DFT results

Crystal & Theory & Remark & Atomic adsorption energy at the ascending step edge, relative to the free atom (negative if bound) [eV] \\
\hline
a single Au adatom at a B step (with a triangular microfacet) of Pt(111) & PBEsol & the same calculation in r2SCAN+rVV10 missed its lab check on metal adatoms & -3.795 \\
Bi adatom at a close-packed Ag(100) step & RPBE & the same calculation in r2SCAN+rVV10 missed its lab check on metal adatoms & -2.374 \\